AgAl₃Fe₂ (P4/mmm, #123) was studied in HSE06, where its formation energy per atom equals 0.1 eV/atom.